{"formula": "In2GaN3", "sg": "P3m1", "case": "neutral point defect V_N (site 1 of 6), pure-element reservoirs, 36-atom supercell", "xc": "DFT (PBE)", "remark": "doubtful: it includes the strain energy of another functional's geometry", "formation energy [eV]": 0.90}